Computed values

We ran PET-MAD-S 1.6+D3(BJ) (machine-learned potential) on Zn2NCl [P3m1] (-1% biaxial strain in the (0001) plane) (remark: without LO-TO splitting) and found that its highest Γ-point phonon frequency is 636 1/cm.
We ran DFT-r2SCAN on HfWTi2O8 [Cmmm, #65] (ε = -3% along [100], all other strain components zero) and found that its net spin moment is 0.17 Bohr magnetons per atom.
Experiment gives ZnS (F-43m) an electron mass of 0.34 m_e (cubic). We ran DFT (LDA) on sphalerite (ZnS) (remark: doubtful) and found that its effective mass of electrons is 0.17 m_e.
We ran DFT (LDA) on Li3Cd [Fm-3m] (on the lattice of Li3Pt) (remark: without LO-TO splitting) and found that its highest Γ-point phonon frequency is 498 1/cm.
We ran DFT-r2SCAN on MoReS2Te2 [Imm2, #44] ((010) plane strained biaxially by +1%) and found that its mean atomic volume is 22.4 Å³ per atom.
We ran PET-OMAD-S (machine-learned potential) on TiGeSi [Fdd2, #43] (+1.2% [100]/[001] shear strain) and found that its strain-induced change in total energy is 0.577 meV per atom and its σ_shear is 1.081 GPa.
We ran PET-OMat-S (machine-learned potential) on V2CO [R-3m] (at 3 GPa) and found that its mean atomic volume is 9.8 Å³ per atom.
When WVS4 [P-6m2, #187] ((0001) plane strained biaxially by -3%) is calculated with DFT-PBE, the density of states within about 0.2 eV of the Fermi energy is 0.335 states/eV per atom, the spin polarization around the Fermi energy is -18.35 % and the largest atomic spin magnetic moment is 0.706 Bohr magnetons.